First-principles data

Crystal; Symmetry; System; Theory; Remark; Result
4Hc-TaSe2; P63mc; Cr on the Ta site (Cr_Ta) (site 1 of 2), on 1 of 12 sublattice sites; HISS; doubtful: the cells may be in different spin or electronic states, so their differences needn't come from the stated change; total spin moment per cell 4.826 Bohr magnetons
HfZr2S6; P-3m1; neutral S-site vacancy (V_S) (next to 3 Hf, 3 S and 1 Zr), relative to the pure elements, supercell of 36 atoms; r2SCAN; -; E_f -0.79 eV